Calculated properties

At the SevenNet-0 (machine-learned potential) level, Li2SiS3 (Cc) shows a Debye temperature from elastic constants of 308.2 K.
According to r2SCAN+D3(BJ), ordered Zr0.5Ti0.5S2 (C2/m) has a calculated bandgap energy of 0.6 eV.
At the PBEsol+DMFT level, alpha-titanium shows a largest lasting magnetic moment of any d shell in the paramagnetic regime of 0.139 μ_B, a largest unscreened (instantaneous) d-shell local moment of 1.681 μ_B and an effective mass enhancement of 1.214.
According to HSE06 hybrid DFT, ordered CaPb2Te1.5Se1.5 (Pmmm) (1/1 superlattice) has a formation energy per atom of -1.0 eV/atom.
According to PET-OMat-S (machine-learned potential), NiGaV6 (P-4m2) (2/2 superlattice) has a bulk modulus of 170 GPa.
According to EAM (force field), Pt3Ni3Mo2 (R-3m) (2/2 superlattice) has a volume of 14 A^3/atom.
According to GGA-PBEsol, ordered Pd2Ge0.5Si0.5 (P4/mmm) has a calculated bandgap energy of 0.0 eV.
At the HSE06 hybrid DFT level, CrCu2SbTe4 (R-3m) (1/1 superlattice) shows a calculated bandgap energy of 0.5 eV.
According to HSE06 hybrid DFT, Cu4PbCaO6 (Pmm2) (1/1 superlattice) has a density of states N(E) averaged over approximately EF ± 0.4 eV of 0.220 states/eV per atom.
According to SCAN, HfInN2 (P4/mmm) (1 + 1 superlattice) has a formation energy per atom of -0.7 eV/atom.
According to GGA-PBEsol, InIrPdCa2 (Pmmm) (1/1 superlattice) has a volume of 22 A^3/atom.
At the r2SCAN+D3(BJ)-ATM level, Sn2In2AuSb (P2/m) (1/1 superlattice) shows a formation energy per atom of 0.0 eV/atom.
At the PET-OMat-S (machine-learned potential) level, ordered Sn0.5Ge0.5SiC (I-4m2) (1/1 superlattice) shows a formation energy per atom of 0.4 eV/atom.
According to r2SCAN meta-GGA, HgAu2Li2Hf (Cm) has a formation energy per atom of -0.3 eV/atom.
According to r2SCAN meta-GGA, wurtzite aluminum nitride (P6_3mc) has a bulk modulus of 210 GPa. Experimentally, AlN (P63mc) has a bulk modulus of 209.5 GPa (wurtzite, derived from measured elastic constants).
According to rVV10, a free-standing 2D crystal of silicon disulfide (SiS2) (double layer, interlayer rotation 180°, S over a subsurface S site) has an E_vac − E_VBM of 6.6 eV.
According to HSE06 hybrid DFT, ZnMgC (P4/mmm) (2/2 superlattice) has a volume of 12 A^3/atom.
At the GGA-PBEsol level, ordered Ta2Mo0.5W0.5Fe (P4/mmm) (1/1 superlattice) shows a net magnetization of 0.1 μB/atom.
At the GGA-PBEsol level, ordered Ba0.5Ca0.5Ag2 (Pmmm) (1/1 superlattice) shows a density of states N(E) averaged over approximately EF ± 0.4 eV of 0.406 states/eV per atom.
According to GGA-PBEsol, NiCo (P4/nmm) has a density of states N(E) averaged over approximately EF ± 0.4 eV of 1.188 states/eV per atom, a spin polarisation near the Fermi level of -61.07 % and a maximum local spin moment of 1.617 μ_B. When NiCo (Fm-3m) is measured, the ordered moment is 1.8 μB (for Co, neutron diffraction).
According to GGA-PBEsol, Zr6CN2 (P-31m) has a lattice constant a of 5.649 Å, a unit-cell parameter c of 5.279 Å, a mass density of 6.684 g/cm3, an average nearest-neighbour interatomic distance of 2.263 Å and an average nearest-neighbor distance around Zr (CN = 3) of 2.266 Å.
At the r2SCAN meta-GGA level, GaCdNiCo2CuFe2 (Pmm2) (1/1 superlattice) shows a density of states N(E) averaged over approximately EF ± 0.4 eV of 0.496 states/eV per atom, a spin polarisation near the Fermi level of -38.00 % and a maximum local spin moment of 3.037 μ_B.
At the HSE06 hybrid DFT level, ordered KAl0.5In0.5Sb (P2/m) (2/2 superlattice) shows a volume of 35 A^3/atom.
At the SevenNet-0+D3(BJ) (machine-learned potential) level, BiAgSrSe3 (P2_1/m) shows a volume of 26 A^3/atom.
At the MS2 level, ZnAuAgGeTe4 (I-4) (1/1 superlattice) shows a calculated bandgap energy of 0.0 eV.
At the HSE06 hybrid DFT level, IrCd2Sn2 (Aea2) (1 + 1 superlattice) shows a calculated bandgap energy of 0.0 eV.
At the GGA-PBEsol level, Ta3Ti3WIr5 (Cmm2) (1 + 1 superlattice) shows a density of states N(E) averaged over approximately EF ± 0.4 eV of 0.672 states/eV per atom.
At the rev-vdW-DF2 level, ordered InAsTe0.5S0.5Se2 (P3m1) (2/2 superlattice) shows a formation energy per atom of -0.3 eV/atom.
According to HSE06 hybrid DFT, Co2WNbTa2Ti2 (P-4m2) (1/1 superlattice) has a density of states N(E) averaged over approximately EF ± 0.4 eV of 0.460 states/eV per atom.
At the HSE06 hybrid DFT level, Al2NbTi (P4/mmm) (2/2 superlattice) shows a bulk modulus of 139 GPa.
At the r2SCAN+D3(BJ) level, ordered AgAl0.5Ga0.5O2 (P-3m1) (3/3 superlattice) shows a calculated bandgap energy of 1.3 eV.
According to rev-vdW-DF2, TaSeS (Cm) (remark: doubtful: it includes the strain energy of another functional's geometry) has a formation energy per atom of -1.0 eV/atom.